DFT results

| crystal | symmetry | case | theory | surface energy [J/m2] |
|---|---|---|---|---|
| tetragonal Mn4Pt2Cu2N | P4/mmm | (112) surface | DFT-r2SCAN | 1.69 |